Task: estimate the r2SCAN meta-GGA result for rhombohedral Ga2Ca2Te (R-3m).
Answer: rms electron velocity at the Fermi level 5.29 10⁵ m/s and plasma frequency anisotropy ωp,mid/ωp,min 1.8

Q: What does r2SCAN+rVV10 give for Ta4PTe4 (Pbam)?
A: The formation energy from the elements is -0.6 eV/atom.

Q: What does PBEsol, Reuss's bound at 300 K give for trigonal TiPmSbO6 (P312)?
A: The Reuss lower bound on the bulk modulus at room temperature from GGA-PBEsol is 141 GPa.

Q: What does r2SCAN+rVV10 give for Tl3VS4 (I-43m)?
A: The net magnetic moment μ is 0.0 μB per atom.

Q: What does anisotropic Eliashberg theory in PBEsol give for trigonal In3Ni2 (P-3m1)?
A: The Tc obtained by solving the anisotropic Eliashberg equations is 0.0 K.

Task: estimate the r2SCAN meta-GGA result for cubic SnPtCa (F-43m).
Answer: mass per unit volume 8.03 g/cm3, energy relative to the most stable decomposition products 193 meV atom⁻¹, energy of cohesion 4.48 eV/atom and N(EF) 0.73 per eV per atom

Q: What does r2SCAN+D4 give for monoclinic Pt2Se5Br4 (P2/m)?
A: The net magnetic moment μ is 0.0 μB per atom.

Q: What does r2SCAN meta-GGA give for C54-TiSi2?
A: The net magnetic moment μ is 0.0 μB per atom.

Task: estimate the r2SCAN meta-GGA result for monoclinic YCaBC2 (P2_1/m).
Answer: mass per unit volume 3.67 g/cm3 and energy of cohesion 5.98 eV/atom

Task: estimate the r2SCAN meta-GGA result for tetragonal PdLi4H4 (I4/mmm).
Answer: mass per unit volume 2.79 g/cm3, energy relative to the most stable decomposition products 9 meV atom⁻¹, energy of cohesion 2.65 eV/atom and N(EF) 0.04 per eV per atom

Task: estimate the r2SCAN+rVV10 result for RbMnBi (P4/nmm).
Answer: mass per unit volume 5.88 g/cm3, energy relative to the most stable decomposition products -56 meV atom⁻¹ and energy of cohesion 2.66 eV/atom

Q: What does r2SCAN meta-GGA give for tetragonal AlZn4PS4 (I-4)?
A: The calculated energy gap is 2.7 eV.

Q: What does r2SCAN meta-GGA give for orthorhombic ZnBeHf2B (Amm2)?
A: The mean atomic volume is 14 Å3/atom.

Q: What does DFT (PBEsol) give for trigonal PtK3H6 (P-3m1)?
A: The formation energy from the elements is -0.4 eV/atom.

Q: What does r2SCAN+rVV10 give for hexagonal CuBaP (P-6m2)?
A: The formation energy from the elements is -0.9 eV/atom.

Q: What does HSE06 hybrid DFT give for ZrNiGe (Pnma)?
A: The net magnetic moment μ is 0.0 μB per atom.